First-principles data

formula & space group & system & method & mean distance to the nearest neighbour [Å] & distance between the film's outermost nuclei [Å] & shortest distance between two atoms [Å] \\
\hline
(010) ordered Cd$_{0.5}$Hg$_{0.5}$S surface & Pmc2$_1$, no. 26 & 7.2 Å film & HSE06 & 2.467 & 5.255 & 2.413 \\
(11-20) InAl$_3$P$_3$Sb surface & R3m, no. 160 & 8.1 Å film & HSE06 & 2.402 & 7.253 & 2.322 \\